DFT results

Calculations on a 2D sheet of Hf₂ZrSn₂S₁₀ in No. 8 (1L) with r2SCAN+D3(BJ) yield a formation energy of -1.3 eV/atom. With LAK, we obtain for Y₄Sb₃Bi in No. 221 (remark: doubtful: it includes the strain energy of another functional's geometry) a formation energy of -1.1 eV/atom. Calculations on KNa₂YBr₆ in No. 146 with r²SCAN yield a formation energy of -2.1 eV/atom. Calculations on Hf₄Zr₃Ti₃Cu₂ in No. 166 with PBEsol yield a formation energy of 0.1 eV/atom. With HSE06, we obtain for Al₅Ga₃P₄As₄ in No. 8 a formation energy of -0.4 eV/atom. With r²SCAN, we obtain for LiSnS₂ in No. 166 a formation energy of -0.8 eV/atom. Calculations on CrSeI in P21/m with HSE06 (remark: doubtful: it includes the strain energy of another functional's geometry) yield a formation energy of -0.8 eV/atom. Calculations on BaPt₄Si₄ in No. 87 with BLYP (remark: doubtful: it includes the strain energy of another functional's geometry) yield a formation energy of -0.7 eV/atom. With r2SCAN+D3(BJ), we obtain for GaAl₂Te₃ in No. 12 a formation energy of -0.4 eV/atom. With HSE06, we obtain for Zn₅In₂Te₈ in No. 119 a formation energy of -0.6 eV/atom. Calculations on Mo₃Al₂C in No. 213 with PBEsol yield a formation energy of -0.2 eV/atom. Calculations on Mo₂SeTe₃ in No. 10 with r²SCAN (remark: doubtful: it includes the strain energy of another functional's geometry) yield a formation energy of -0.4 eV/atom. Calculations on BaZnSn₂ in No. 63 with r2SCAN+SOC (remark: doubtful: it includes the strain energy of another functional's geometry) yield a formation energy of -0.5 eV/atom. Calculations on Ca4Cu3AgCo2O4S4 in C222 with BEEF-vdW (remark: doubtful: it includes the strain energy of another functional's geometry) yield a formation energy of -1.3 eV/atom. Calculations on MoRhPt in I4mm with r²SCAN yield a formation energy of -0.3 eV/atom. Calculations on Ti₃VCN₃ in No. 160 with PBEsol yield a formation energy of -1.5 eV/atom.